formula, system, theory, remark, result
amorphous InGaZnO4 (cooled at 270 K/ps), "Zn atom (neighbours O at 1.82, 1.90 and 2.18 Å; nearest metal Ga at 2.75 Å; 1.68 Å from the defect) at an O vacancy (charge +1; the missing O was bonded to 1 In, 1 Ga and 1 Zn; nearest metals Zn at 1.7 Å, Ga at 2.1 Å, In at 2.5 Å, Ga at 3.2 Å and Ga at 3.5 Å)", r²SCAN, not checked against measurements; a learned potential made the glass; the isotropic part lacks core polarization; this form is never the stable one in HSE06, ⁶⁷Zn isotropic hyperfine parameter A_iso 111 MHz; smallest-magnitude principal component of the zinc-67 hyperfine interaction 99.0 MHz; intermediate-magnitude ⁶⁷Zn A-tensor principal component 105 MHz; largest-magnitude ⁶⁷Zn A-tensor principal component 129 MHz
N2H4 adsorbed on the Ru(0001) surface with 1.3 preadsorbed EtCp ligands per nm², 1.59 nm² cell, rev-vdW-DF2, -, minimum bond length from adsorbed-species nitrogen to surface ruthenium 2.19 angstrom; adsorbate N–H bond length 1.03 angstrom; N–N bond length in the adsorbate 1.48 angstrom
amorphous indium gallium zinc oxide with an atomic ratio of In:Ga:Zn = 2:1:2, "O atom (bonded to 2 In and 2 Zn at 2.03 to 2.25 Å), defect-free, quenched sample 4", LAK on r2SCAN geometries, "such values missed their lab check; a learned potential made the glass; the sign means little, as η is near 1", NQCC C_Q for ¹⁷O 2.95 MHz
reaction Co(EtCp)2* → Co(EtCp)* + (EtCp)* on Al/Co-terminated CoAl(110), -, harmonic transition-state theory on rev-vdW-DF2, this method missed its lab check on barriers; DFT didn't follow the whole path, "log10 of the rate constant of the forward reaction in s⁻¹ at 200 °C 1.4; log10 of the rate constant of the forward reaction in s⁻¹ at 300 °C 3.4; log10 of the rate constant of the forward reaction in s⁻¹ at 400 °C 4.9; log10(k_rev/s⁻¹) at 300 °C, per site at unit coverages -9.3; log₁₀ of the surface reaction probability per collision from the gas phase at 300 °C -1.2"